Calculated properties

formula & space group & functional & O 2p orbital occupancy per atom & DOS-weighted average of E − E$_{VBM}$ over occupied O 2p states [eV] \\
\hline
CaLaCoO$_4$ & I4mm, no. 107 & r2SCAN+U & 5.0 & -2.37 \\